With r2SCAN, we obtain for Li7Pb2 (P-3m1) an RMS Fermi velocity v_F,rms of 6.62 10⁵ m/s and a plasma frequency anisotropy ω_p,mid/ω_p,min of 1.6.

With r2SCAN, we obtain for ZrTiInN (P-3m1) an RMS Fermi velocity v_F,rms of 3.36 10⁵ m/s and a plasma frequency anisotropy ω_p,mid/ω_p,min of 1.4.

Calculations on Ni3InPbS2 (R-3m) with r2SCAN yield an RMS Fermi velocity v_F,rms of 4.13 10⁵ m/s and a plasma frequency anisotropy ω_p,mid/ω_p,min of 1.8.

Calculations on Li2TiCu (P4/nmm) with r2SCAN yield an RMS Fermi velocity v_F,rms of 3.37 10⁵ m/s and a plasma frequency anisotropy ω_p,mid/ω_p,min of 1.4.

Calculations on NaMo6S8 (P-3) with r2SCAN yield an RMS Fermi velocity v_F,rms of 1.62 10⁵ m/s and a plasma energy ratio max(ħω_p)/min(ħω_p) of 2.91.

With r2SCAN, we obtain for CaNbO3 (Imma) an RMS Fermi velocity v_F,rms of 5.08 10⁵ m/s.

With r2SCAN, we obtain for Ni2RuBe2 (I4/mmm) an RMS Fermi velocity v_F,rms of 4.45 10⁵ m/s.

With r2SCAN, we obtain for NaIr3O9 (P-3m1) an RMS Fermi velocity v_F,rms of 3.11 10⁵ m/s.

With r2SCAN, we obtain for SnNbS2 (P63/mmc) an RMS Fermi velocity v_F,rms of 7.78 10⁵ m/s.

Calculations on LiBaGe2 (Pnma) with r2SCAN yield an RMS Fermi velocity v_F,rms of 3.09 10⁵ m/s and a plasma energy ratio max(ħω_p)/min(ħω_p) of 2.77.

Calculations on NaNiCu3As2 (R3m) with r2SCAN yield an RMS Fermi velocity v_F,rms of 4.95 10⁵ m/s and a plasma frequency anisotropy ω_p,mid/ω_p,min of 3.2.

With r2SCAN, we obtain for Ti3Ni5P4 (Pm) an RMS Fermi velocity v_F,rms of 1.52 10⁵ m/s.

Calculations on Y3RuAs2 (P-3m1) with r2SCAN yield an RMS Fermi velocity v_F,rms of 3.53 10⁵ m/s and a plasma frequency anisotropy ω_p,mid/ω_p,min of 1.5.

Calculations on TaPdSi (Pnma) with r2SCAN yield an RMS Fermi velocity v_F,rms of 2.90 10⁵ m/s and a plasma energy ratio max(ħω_p)/min(ħω_p) of 1.18.

With r2SCAN, we obtain for YAuGe (P63mc) an RMS Fermi velocity v_F,rms of 2.83 10⁵ m/s.

Calculations on NbRhGe (Pnma) with r2SCAN yield an RMS Fermi velocity v_F,rms of 2.82 10⁵ m/s.